Simulation summary

ωB97X-D3(BJ) gives the gas-phase ligand exchange MoHCp(CO)3 + Zn(C2H5)2 → Mo(C2H5)Cp(CO)3 + ZnH(C2H5) a reaction entropy change ΔS at 298 K and a pressure of 1 bar of -23.5 J/(mol K) and a ΔZPE_rxn of 1.3 kJ/mol.

ωB97X-D3(BJ) gives the gas-phase protolysis Pt(NH2)3F3 + NH3 → Pt(NH2)4F2 + HF (remark: spin-contaminated) a reaction entropy change ΔS at 298 K and a pressure of 1 bar of -0.6 J/(mol K) and a ΔZPE_rxn of -0.6 kJ/mol.

ωB97X-D3(BJ) gives RuCl2(CO)3 + Al(CH3)3 → Ru(CH3)Cl(CO)3 + Al(CH3)2Cl (gas-phase ligand exchange) a reaction entropy change ΔS at 298 K and a pressure of 1 bar of 5.0 J/(mol K) and a ΔZPE_rxn of 5.3 kJ/mol.

ωB97X-D3(BJ) predicts that the gas-phase ligand exchange RhH(CO)4 + Zn(C2H5)2 → Rh(C2H5)(CO)4 + ZnH(C2H5) has a reaction entropy change ΔS at 298 K and a pressure of 1 bar of -11.9 J/(mol K) and a ΔZPE_rxn of -0.3 kJ/mol.

ωB97X-D3(BJ) gives the gas-phase ligand exchange AlH(C2H5)2 + AlH3 → AlH2(C2H5) + AlH2(C2H5) a reaction entropy change ΔS at 298 K and a pressure of 1 bar of 25.9 J/(mol K) and a ΔZPE_rxn of 1.5 kJ/mol.

ωB97X-D3(BJ) gives the gas-phase ligand exchange W(CH3)6 + Zn(C2H5)2 → W(C2H5)(CH3)5 + Zn(C2H5)(CH3) a reaction entropy change ΔS at 298 K and a pressure of 1 bar of -16.3 J/(mol K) and a ΔZPE_rxn of 3.6 kJ/mol.

ωB97X-D3(BJ) gives the gas-phase ligand exchange Rh(EtCp)(chd) + AlCl3 → Rh(chd)Cl + Al(EtCp)Cl2 (chd: 1,3-cyclohexadiene) a reaction entropy change ΔS at 298 K and a pressure of 1 bar of 28.1 J/(mol K) and a ΔZPE_rxn of -0.1 kJ/mol.

ωB97X-D3(BJ) gives RuH2Cl2 + AlH3 → RuH3Cl + AlH2Cl (gas-phase ligand exchange) (remark: a species has a lower, rearranged form; a species is a high-lying singlet, not what would really form) a reaction entropy change ΔS at 298 K and a pressure of 1 bar of 8.4 J/(mol K) and a ΔZPE_rxn of 6.0 kJ/mol.

ωB97X-D3(BJ) gives the gas-phase ligand exchange WHCl5 + BH3 → WH2Cl4 + BH2Cl a reaction entropy change ΔS at 298 K and a pressure of 1 bar of 14.8 J/(mol K) and a ΔZPE_rxn of 3.1 kJ/mol.

ωB97X-D3(BJ) gives the gas-phase oxidative addition Rh(C2H4)2(acac) + GeH4 → RhH(C2H4)2(GeH3)(acac) (acac: acetylacetonate) (remark: a species has a lower, rearranged form) a reaction entropy change ΔS at 298 K and a pressure of 1 bar of -132.5 J/(mol K) and a ΔZPE_rxn of 7.1 kJ/mol.

ωB97X-D3(BJ) gives the gas-phase ligand exchange TaH2(CH3O)3 + BH3 → TaH3(CH3O)2 + BH2OCH3 a reaction entropy change ΔS at 298 K and a pressure of 1 bar of 20.7 J/(mol K) and a ΔZPE_rxn of 4.7 kJ/mol.